AuCu$_{2}$ (I4/mmm), Ag replacing Au (Ag$_\text{Au}$), x_Ag = 11.1% by HSE06 (remark: doubtful) => DOS within ~0.4 eV of E$_{F}$ 0.203 states/eV per atom
Fe$_{2}$Si (P$\bar{3}$m1) by PBEsol => DOS within ~0.4 eV of E$_{F}$ 0.672 states/eV per atom, spin polarization near the Fermi level 22.74 %, max. atomic spin moment m$_{s}$ 2.553 μ_B
Nb$_{5}$GaSn$_{2}$ (C2/c), neutral Sn vacancy (V$_\text{Sn}$), 32-atom supercell by PBEsol => DOS within ~0.4 eV of E$_{F}$ 0.687 states/eV per atom
ScHf5N5 (P-1) by BEEF-vdW => DOS within ~0.4 eV of E$_{F}$ 0.329 states/eV per atom
Ga$_{4}$Al$_{2}$N$_{5}$As (P3m1), O replacing N (O$_\text{N}$) (site 5 of 5), 1-in-15 replacement by MN15-L => DOS within ~0.4 eV of E$_{F}$ 0.140 states/eV per atom
Nb$_{5}$WC$_{3}$N$_{3}$ (P3m1), O replacing N (O$_\text{N}$) (site 2 of 3), 1-in-12 replacement by mBEEF => DOS within ~0.4 eV of E$_{F}$ 0.345 states/eV per atom
Nb5Ga2Sb (I4/mcm), neutral Nb-on-Sb antisite, 32-atom cell by PBEsol => DOS within ~0.4 eV of E$_{F}$ 0.527 states/eV per atom
Pd4Ag5Sn3 (P3m1), Bi substituting for Sn (next to 6 Ag and 6 Sn), 1 in 12 by HSE12 => DOS within ~0.4 eV of E$_{F}$ 0.252 states/eV per atom